We ran r²SCAN on Ba3O3Sr (space group P4/nmm, no. 129) and found that its magnetic moment is 0.0 μB/atom. We ran r²SCAN on C3Hf2Ti2 (space group C2/m, no. 12) and found that its magnetic moment is 0.0 μB/atom. When Ba2P4SiTi (space group C2/m, no. 12) is calculated with r²SCAN, the magnetic moment is 0.0 μB/atom. We ran r²SCAN on GeSn2 (space group P-1, no. 2) and found that its magnetic moment is 0.0 μB/atom. When In3S6Sc (space group Pmm2, no. 25) is calculated with r2SCAN+rVV10, the magnetic moment is 0.0 μB/atom. When CuMgPd (space group P4mm, no. 99) is calculated with r²SCAN, the magnetic moment is 0.0 μB/atom. When As5La3Mo (space group P42_12, no. 90) is calculated with r2SCAN+rVV10, the magnetic moment is 0.0 μB/atom. We ran r2SCAN+rVV10 on MoS (space group Pm) and found that its magnetic moment is 0.0 μB/atom. We ran r2SCAN+rVV10 on CCuF6 (space group C2/m, no. 12) and found that its magnetic moment is 0.0 μB/atom. We ran r²SCAN on Hf3MgMo (space group P4/nmm, no. 129) and found that its magnetic moment is 0.1 μB/atom. When C6Mo4TcW (space group P-62m, no. 189) is calculated with r²SCAN, the magnetic moment is 0.0 μB/atom. When Cl6Ga20O34Sr7 (space group R-3, no. 148) is calculated with r²SCAN, the magnetic moment is 0.0 μB/atom. When Sn2Nb2O5 (space group P21/c) is calculated with r2SCAN+rVV10, the magnetic moment is 0.0 μB/atom. When IrO5Sc2 (space group P2/m, no. 10) is calculated with r²SCAN, the magnetic moment is 0.0 μB/atom. When Bi2GeSe5 (space group Cmc21) is calculated with r2SCAN+rVV10, the magnetic moment is 0.0 μB/atom. When InO5RhTi (space group Pna2_1, no. 33) is calculated with r2SCAN+U, the magnetic moment is 0.0 μB/atom. When InMoO3 (space group P2_1/m, no. 11) is calculated with r²SCAN, the magnetic moment is 0.0 μB/atom. We ran r2SCAN+rVV10 on BiScSe3 (space group P6_3/mmc, no. 194) and found that its magnetic moment is 0.0 μB/atom. When NbNF2 (space group Pnma) is calculated with r2SCAN+rVV10, the magnetic moment is 0.0 μB/atom. We ran r²SCAN on Ge2K3LiSi2 (space group Pnma, no. 62) and found that its magnetic moment is 0.0 μB/atom. We ran r²SCAN on Ni3Pt2O7 (space group P-1) and found that its magnetic moment is 0.0 μB/atom. When MoN5Zr3 (space group Cm, no. 8) is calculated with r²SCAN, the magnetic moment is 0.0 μB/atom. We ran SCAN on YNbO4 (space group P2/c) and found that its magnetic moment is 0.0 μB/atom. When B2Ca7 (space group P2/m, no. 10) is calculated with r²SCAN, the magnetic moment is 0.0 μB/atom.